Computed values

| formula | space group | system | theory | remark | principal ⁹¹Zr hyperfine value (smallest in size) [MHz] | principal ⁹¹Zr hyperfine value (middle in size) [MHz] | principal ⁹¹Zr hyperfine value (largest in size) [MHz] |
|---|---|---|---|---|---|---|---|
| monoclinic zirconia | P2_1/c | Ni on the Zr site (Ni_Zr), charge 0, spin 1, about C1 symmetry, nucleus: Zr with 7 O at 2.05 to 2.28 Å, 3.87 Å from the atom with the most spin | HSE06 | hardly checked against measurements for such a metal; a lower, rearranged state exists; the isotropic part is numerically unsure by about 3 MHz; the isotropic part lacks core polarization | 4.72 | 5.02 | 5.46 |